Calculated properties

ωB97M-V//ωB97X-D3(BJ) predicts that the gas-phase dissociative ionization e⁻ + CHClI2 → CHClI⁺ + I + 2 e⁻ has a thermochemical onset at 0 K of 9.81 eV.
LAK on r2SCAN geometries predicts that an In atom (bonded to 6 O; 3.29 Å from the defect) at interstitial H (charge -1; as H on metal; nearest metals Zn at 1.6 Å, Zn at 1.7 Å, Ga at 3.1 Å, In at 3.3 Å and In at 3.3 Å) in amorphous oxide with a metal composition of In:Ga:Zn = 3:1:2 (remark: such values missed their lab check, which had only other elements; a learned potential made the glass; usually not the lowest form at this charge) has a ¹¹⁵In NQCC (C_Q) of -201 MHz.